WTiO4 in Cmmm; PBEsol; formation energy -2.5 eV per atom